First-principles data

We ran PBEsol on a neutral Lu vacancy in LaLuCO in R3m (28-atom cell) and found that its mean outward shift of the defect site's first shell of neighbours is 0.364 Å and its largest shift of a host atom is 0.430 Å. We ran LDA on neutral antisite tantalum on the niobium sublattice in NbTa₃ in Fm3̄m, no. 225 (32-atom supercell, Nb-rich conditions) (remark: doubtful: it includes the strain energy of another functional's geometry) and found that its formation energy is -0.03 eV.